Compound, Space group, Theory, Seebeck coefficient at 600 K by DMFT [μV/K]
B2 FeCo, Pm-3m, "r²SCAN+DMFT at 600 K with a fixed double counting, paramagnetic, with an assumed rate for phonons", -3.6